| crystal | system | method | remark | highest temperature of the ALD window, scanned from 50 to 400 °C [°C] |
|---|---|---|---|---|
| NiCl2/SiH2I2 thermal ALD of NiSi on Ni/Si-terminated NiSi(010), cell axes ordered b < a < c | doses: 10 Pa for 2 s then 100 Pa for 10 s, with 5 s purges | a mean-field microkinetic model on optB88-vdW//rev-vdW-DF2 (worse than guessing on published processes) | this model missed its lab check; growth may be false or begin too cold, as the functionals may put it too far downhill; growth from the precursor alone may be false; some by-products' volatility is assumed; saturation is unsure, as dense layers rebuild the surface; a dose's limit may be the assumed depth at some temperatures; near this end, the deposit may be partly another silicide or the metal; near this end, growth that counts as self-limited may still rise with the dose | 325 |
| thermal ALD, Ni(EtCp)2/N2O, Ni on Ni(111) | doses: 10 Pa for 2 s then 100 Pa for 10 s, with 5 s purges | a mean-field microkinetic model on r²SCAN+rVV10//rev-vdW-DF2 (worse than guessing on published processes) | this model missed its lab check; the model has no sink for the precursor's carbon, so any that stays limits growth; no sign that the precursor is stable | 400 |
| thermal ALD of Ir on Ir(111) from Ir(CH2CHCH2)(CO)3, then N2O | doses: 10 Pa for 2 s then 100 Pa for 10 s, with 5 s purges | a mean-field microkinetic model on rev-vdW-DF2 (worse than guessing on published processes) | this model missed its lab check; the model has no sink for the precursor's carbon, so any that stays limits growth; no sign that the precursor is stable; rests on which adsorbates are assumed to crowd each other; the precursor may go on decomposing, so the real window may end far lower; the film may be impure; by-products leave only because the model's crowding weakens their binding; near this end, growth that counts as self-limited may still rise with the dose | 250 |
| thermal atomic layer deposition of Ni2Si by sequential exposure to Ni(CH2CHCH2)2, SiHCl3 and H2 on the Ni-terminated (100) surface of δ-Ni2Si (lattice parameters b < a < c) | doses: 10 Pa for 2 s then 100 Pa for 10 s then 100 Pa for 10 s, with 5 s purges | a mean-field microkinetic model on r²SCAN+rVV10//rev-vdW-DF2 (worse than guessing on published processes) | this model missed its lab check; growth from the precursor alone may be false; the precursor already loosens a ligand as it lands; the model has no sink for the precursor's carbon, so any that stays limits growth; no sign that the precursor is stable; a dose's limit may be the assumed depth at some temperatures | 225 |
| thermal Mo(C6H6)2/SiCl4/H2 ALD of MoSi2 on tetragonal MoSi2(110) with Mo/Si termination | doses: 10 Pa for 2 s then 100 Pa for 10 s then 100 Pa for 10 s, with 5 s purges | a mean-field microkinetic model on optB88-vdW//rev-vdW-DF2 (worse than guessing on published processes) | this model missed its lab check; the model has no sink for the precursor's carbon, so any that stays limits growth; no sign that the precursor is stable | 275 |
| thermal ALD of CoSi2 on Si-terminated CoSi2(111) from Co(tmeda)Cl2, then SiH4, then H2 | doses: 10 Pa for 2 s then 100 Pa for 10 s then 100 Pa for 10 s, with 5 s purges, tmeda: tetramethylethylenediamine | a mean-field microkinetic model on RPBE//rev-vdW-DF2 (worse than guessing on published processes) | this model missed its lab check; growth from the precursor alone may be false; the precursor already loosens a ligand as it lands; the model has no sink for the precursor's carbon, so any that stays limits growth; no sign that the precursor is stable; some by-products' volatility is assumed; saturation is unsure, as dense layers rebuild the surface | 400 |
| ABC-type thermal ALD of Pt on Pt(111) (A = Pt(CH2CHCH2)2, B = HI, C = H2) | doses: 10 Pa for 2 s then 100 Pa for 10 s then 100 Pa for 10 s, with 5 s purges | a mean-field microkinetic model on optB88-vdW//rev-vdW-DF2 (worse than guessing on published processes) | this model missed its lab check; the precursor already loosens a ligand as it lands; the model has no sink for the precursor's carbon, so any that stays limits growth; no sign that the precursor is stable; near this end, growth that counts as self-limited may still rise with the dose | 275 |
| Rh(hfac)(CO)2/H2O thermal ALD process for Rh on Rh(100) | doses: 10 Pa for 2 s then 100 Pa for 10 s, with 5 s purges, hfac: hexafluoroacetylacetonate | a mean-field microkinetic model on optB88-vdW//rev-vdW-DF2 (worse than guessing on published processes) | this model missed its lab check; the model has no sink for the precursor's carbon, so any that stays limits growth; no sign that the precursor is stable; saturation is unsure, as dense layers rebuild the surface | 400 |